First-principles data

Task: estimate the r2SCAN+rVV10 result for a surface F atom (bonded to 3 Zn; 1.2 Å below the adsorbate-free surface's top heavy atom; one of 2 alike) beside reacted HBr (split into Br (on Zn) and H (on O)) on fluorinated wurtzite ZnO(10-10), with 11.9 F per nm² (coverage 0.75 per nm²) (remark: the surface is metastable, as it has a lower form; other products may be lower).
Answer: d_min(F–Zn) 1.99 Å and maximum bond distance r_max(F–Zn) 2.18 Å